Computed values

Task: estimate the PBEsol on r2SCAN+rVV10 geometries result for rock-salt MgO with 2 Ga for Mg and 2 Li for Mg in 16 formula units (lowest arrangement found, stress-free, space group P4/mmm, pseudocubic axes a ≤ b ≤ c) (remark: this method missed its lab check).
Answer: optical relative permittivity parallel to a 3.36, optical dielectric constant along the b axis 3.33 and high-frequency relative permittivity parallel to the c axis 3.33

Q: What does PBEsol give for Ruddlesden-Popper-type Sr5Ti4O13 with barium substituting for 4 of the strontium atoms in 2 formula units (lowest arrangement found, stress-free, space group Fmm2, the ideal Ruddlesden-Popper cell's axes a ≤ b) (remark: the same calculation in PBEsol on the r2SCAN+rVV10 structure missed its lab check)?
A: The optical relative permittivity parallel to a is 5.86, the optical dielectric constant along the b axis is 5.86 and the high-frequency relative permittivity parallel to the c axis is 5.74.

Q: What does LDA give for Ruddlesden-Popper-type Sr4Ti3O10 with barium substituting for 2 of the strontium atoms in 2 formula units (lowest-energy configuration located, stress-free cell, space-group symmetry I4mm, ideal RP axes chosen with a ≤ b) (remark: the same calculation in PBEsol on the r2SCAN+rVV10 structure missed its lab check)?
A: The optical relative permittivity parallel to a is 5.85, the optical dielectric constant along the b axis is 5.85 and the high-frequency relative permittivity parallel to the c axis is 5.60.

Task: estimate the PBEsol result for LaLuO3 crystallized in a perovskite lattice ((111) film at 0% biaxial strain, space group Pnma, pseudocubic axes a ≤ b ≤ c) (remark: the same calculation in PBEsol on the r2SCAN+rVV10 structure missed its lab check).
Answer: optical relative permittivity parallel to a 4.72, optical dielectric constant along the b axis 4.72 and high-frequency relative permittivity parallel to the c axis 4.51

Task: estimate the PBEsol result for perovskite-phase BaZrO3 with Ga occupying 1 of the Zr sites and F occupying 1 of the O sites in 8 formula units (lowest-energy config. found, stress = 0, SG P1, pseudocubic a ≤ b ≤ c) (remark: the same calculation in PBEsol on the r2SCAN+rVV10 structure missed its lab check; its symmetry isn't settled).
Answer: optical relative permittivity parallel to a 4.83, optical dielectric constant along the b axis 4.83 and high-frequency relative permittivity parallel to the c axis 4.78

Q: What does PBEsol on r2SCAN+rVV10 geometries give for Mg-doped rock-salt BaO (1 Mg replacing Ba in 16 formula units) (SG R3m, σ_ij = 0, pseudocubic a ≤ b ≤ c) (remark: this method missed its lab check)?
A: The optical relative permittivity parallel to a is 4.25, the optical dielectric constant along the b axis is 4.25 and the high-frequency relative permittivity parallel to the c axis is 4.25.

Q: What does PBEsol give for a (110) rs-MgO/rs-ZnO SL (alternating 1 and 1 cation layers, zero stress, space group P4/mmm, pseudocubic axes with a ≤ b) (remark: the same calculation in PBEsol on the r2SCAN+rVV10 structure missed its lab check)?
A: The optical relative permittivity parallel to a is 4.27, the optical dielectric constant along the b axis is 4.27 and the high-frequency relative permittivity parallel to the c axis is 4.28.

Task: estimate the LDA result for rutile-type TiO2 with 1 In and 1 Sb substituted on the Ti sublattice per 16-formula-unit cell (putative ground state (lowest found), stress-free, Fmm2, axes of the ideal rutile cell, a ≤ b) (remark: the same calculation in PBEsol on the r2SCAN+rVV10 structure missed its lab check; the rutile cell can't hold a distortion that may lower it).
Answer: optical relative permittivity parallel to a 6.88, optical dielectric constant along the b axis 6.88 and high-frequency relative permittivity parallel to the c axis 8.06

Q: What does PBEsol on r2SCAN+rVV10 geometries give for C-doped rutile TiO2 (1 C replacing Ti in 16 formula units) (stress-free, space group Cm, the ideal rutile cell's axes a ≤ b) (remark: this method missed its lab check)?
A: The optical relative permittivity parallel to a is 6.61, the optical dielectric constant along the b axis is 6.69 and the high-frequency relative permittivity parallel to the c axis is 7.85.

Task: estimate the PBEsol on r2SCAN+rVV10 geometries result for rocksalt MgO with 2 Al_Mg and 2 N_O per 16 f.u. (lowest arrangement found, stress-free, space group Fmmm, pseudocubic axes a ≤ b ≤ c) (remark: this method missed its lab check).
Answer: optical relative permittivity parallel to a 3.42, optical dielectric constant along the b axis 3.42 and high-frequency relative permittivity parallel to the c axis 3.38

Task: estimate the PBEsol on r2SCAN+rVV10 geometries result for the anatase polymorph of TiO2 with 4 Mg and 8 Sb incorporated substitutionally at Ti sites for every 12 formula units (minimum-energy configuration among those tried, stress σ = 0, SG Cm, ideal anatase axes a ≤ b) (remark: this method missed its lab check).
Answer: optical relative permittivity parallel to a 3.96, optical dielectric constant along the b axis 3.88 and high-frequency relative permittivity parallel to the c axis 3.95

Task: estimate the PBEsol result for perovskite GdScO3 ((111) film at -2% biaxial strain, space group P21/c, pseudocubic axes a ≤ b ≤ c) (remark: the same calculation in PBEsol on the r2SCAN+rVV10 structure missed its lab check).
Answer: optical relative permittivity parallel to a 4.67, optical dielectric constant along the b axis 4.95 and high-frequency relative permittivity parallel to the c axis 4.95

Task: estimate the PBEsol on r2SCAN+rVV10 geometries result for rutile TiO2 with 1 In for Ti and 1 Cl for O in 16 formula units (lowest arrangement found, stress-free, space group Cm, the ideal rutile cell's axes a ≤ b) (remark: this method missed its lab check; the rutile cell can't hold a distortion that may lower it).
Answer: optical relative permittivity parallel to a 6.71, optical dielectric constant along the b axis 6.64 and high-frequency relative permittivity parallel to the c axis 8.08

Q: What does PBEsol give for the anatase polymorph of TiO2 with 3 Ta and 1 Li incorporated substitutionally at Ti sites for every 16 formula units (energetically preferred among the configurations studied, free of stress, space group No. 25 (Pmm2), a ≤ b (ideal anatase host axes)) (remark: the same calculation in PBEsol on the r2SCAN+rVV10 structure missed its lab check)?
A: The optical relative permittivity parallel to a is 6.34, the optical dielectric constant along the b axis is 6.27 and the high-frequency relative permittivity parallel to the c axis is 5.75.

Q: What does PBEsol on r2SCAN+rVV10 geometries give for rutile-type TiO2 with 1 Y and 1 P substituted on the Ti sublattice per 16-formula-unit cell (most stable of the configurations tested, unstressed P1 structure, axes as in ideal rutile with a ≤ b) (remark: this method missed its lab check; the rutile cell can't hold a distortion that may lower it)?
A: The optical relative permittivity parallel to a is 6.25, the optical dielectric constant along the b axis is 6.32 and the high-frequency relative permittivity parallel to the c axis is 7.49.

Task: estimate the LDA result for perovskite BaZrO3 with 2 In substituting for Zr and 1 O vacancy per 8 formula units (lowest-energy configuration found, zero stress, Pmm2, pseudocubic axes a ≤ b ≤ c) (remark: the same calculation in PBEsol on the r2SCAN+rVV10 structure missed its lab check).
Answer: optical relative permittivity parallel to a 4.87, optical dielectric constant along the b axis 4.71 and high-frequency relative permittivity parallel to the c axis 4.93

Task: estimate the LDA result for perovskite BaTiO3 with 1 Bi and 1 Na both substituting for Ba per 8 formula units (minimum-energy configuration among those sampled, fully optimized, P4mm symmetry, a ≤ b ≤ c in pseudocubic notation) (remark: the same calculation in PBEsol on the r2SCAN+rVV10 structure missed its lab check; functionals give different space groups).
Answer: optical relative permittivity parallel to a 6.43, optical dielectric constant along the b axis 6.43 and high-frequency relative permittivity parallel to the c axis 5.82

Task: estimate the LDA result for perovskite-phase BaTiO3 with Na occupying 2 of the Ba sites and Ta occupying 2 of the Ti sites in 8 formula units (monoclinic Cm, one special quasirandom structure, stress-free, pseudocubic axes a ≤ b ≤ c) (remark: the same calculation in PBEsol on the r2SCAN+rVV10 structure missed its lab check).
Answer: optical relative permittivity parallel to a 5.97, optical dielectric constant along the b axis 5.97 and high-frequency relative permittivity parallel to the c axis 5.68